First-principles data

When ScNbGaC (P-6m2, #187) is calculated with DFT-r2SCAN (remark: the crystal is unstable), the energy given off on taking up solid Mg is 0.92 eV per Mg atom.